We ran r²SCAN on H2MnFeO4 (No. 26) and found that its longest distance from O to its first shell of neighbours is 1.994 Å. We ran PBEsol on Li3V3NbO8 (C2/m) (-1.5% biaxial strain in the (001) plane) and found that its longest distance from O to its first shell of neighbours is 2.116 Å and its strain normal to the (001) plane is 0.767 %. We ran PBEsol on GeSiO4 (No. 65) (+2% biaxial strain parallel to (001)) and found that its longest distance from O to its first shell of neighbours is 1.977 Å and its strain normal to the (001) plane is -1.064 %. We ran r²SCAN on WMoO5 (Amm2) (+1.2% biaxial strain in the (001) plane) and found that its longest distance from O to its first shell of neighbours is 2.459 Å and its strain normal to the (001) plane is -0.647 %.